| crystal | system | theory | remark | result |
|---|---|---|---|---|
| clean C54-TiSi2(001) | HfCl4 adsorbed on a full inhibitor layer of bis(dimethylamino)dimethylsilane (bound by SiMe2(NMe2)2 → SiC4H12N* + C2H6N*; 1.3 per nm²), less one molecule per cell,, 1.57 nm² periodic slab model | transition-state theory on optB88-vdW//r2SCAN+rVV10 | not checked against measurements; its electronic state is in doubt; the slab has a lower form; with estimated vibrations | activation energy for molecular desorption from the Arrhenius equation at 250 °C 3.63 eV; log10(k_des/s⁻¹) for molecular desorption at 150 °C -25.6; log10(k_des/s⁻¹) for molecular desorption at 250 °C -17.3; log10(k_des/s⁻¹) for molecular desorption at 350 °C -11.7 |
| H interstitial near the SiO2–Si(110) interface | 1.5 Å into Si from interface 1, 2 Si bonds at q = +1, 1 Si bonds at q = -1 | HSE06 | one site in one model; its depth differs with its charge | total spin moment in charge state -1 0.00 μ_B; closest-neighbor bond length of the H atom, to Si, charge state -1 1.728 Å; intrinsic atomic orbital (IAO) partial charge of H in charge state -1 -0.27 e |
| interstitial F in amorphous InGaZnO4 (cooling rate of 3 × 10¹² K/s) | site where it relaxes to a fluoride ion in the -1 charge state, d(F–Ga) = 2.08 Å, d(F–Zn) = 2.15, 2.17 Å, EF = EC, μ_F = ½E(F2) | DD-PBE0 | a learned potential made the glass; not checked against measurements; one site in one model | charged-state formation energy (q = -1) -3.61 eV |
| layered hexagonal (held flat) Al0.67Sc0.33N with La on 8.33% of the cation sites | clamped to the wurtzite phase's (0001) plane at +2% biaxial strain, one quasi-random Al28Sc16La4N48 cell | HSE06 on r2SCAN+rVV10 geometries | not checked against measurements | anion-aligned VBM shift from the wurtzite film 0.81 eV; conduction-band minimum (CBM) position vs. that of the WZ film, with energies lined up at the anions -0.74 eV |
| SiHF2* ⟶ SiF2* + H* at the Si-terminated (011) facet of RhSi (MnP structure type, lattice constants b < a < c) | - | harmonic transition-state theory on optB88-vdW//rev-vdW-DF2 | the same calculation in rev-vdW-DF2 missed its lab check on barriers | log10 of the forward rate coefficient in s⁻¹ at 200 °C 10.8; log10 of the forward rate coefficient in s⁻¹ at 300 °C 11.2; log10 of the forward rate coefficient in s⁻¹ at 400 °C 11.6; 300 °C reverse rate constant per site at unit coverages, log10(k/s⁻¹) 8.9 |
| polar orthorhombic (Pca21) Hf0.5Zr0.5O2 with Nb on 12.5% of the cation sites and N on 6.25% of the anion sites | stress-free, one quasi-random Hf14Zr14Nb4O60N4 cell, uniform polarization reversal with the polar and spacer layers swapping roles | HSE06 on r2SCAN+rVV10 geometries | not checked against measurements; may be too low, as this method's own top may lie elsewhere; another path to the same state is lower | switching barrier Eb 51.7 meV per formula unit |
| pristine ruthenium (0001) substrate | C atom (in C5H16NSi2; bonded to 3 H and Si; one of 5 alike) of reacted SiMe3(NHSiMe3) (split into C5H16NSi2 (on Ru) and CH3 (on Ru)), θ = 0.99 nm⁻² | r2SCAN on r2SCAN+rVV10 geometries | other products may be lower | net Bader charge of the carbon atom in the ground state -0.77 e; C Bader charge (core-hole state, incl. hole charge) -1.46 e; change in adsorbate Bader electron population from the ground state to the core-hole state (overestimates electron transfer) 0.48; initial-state C 1s CLS range over like atoms (max − min) 0.16 eV |
| isolated slab with 6 metal-atom layers built from bulk non-polar Pbcn ZrO2 in the (010) orientation | pristine surface, indexed using lattice parameters 5.0, 5.6 and 5.2 Å | r2SCAN+rVV10 | not checked against measurements; the Pbcn crystal isn't quite a minimum; the film left that phase as it relaxed, and what it became depends on the search; the k-mesh can miss a band edge | two-surface average ionization energy (IE) 7.55 eV; electron affinity averaged over both surfaces 3.67 eV; computed VBM–CBM gap (counting any surface states) 3.88 eV |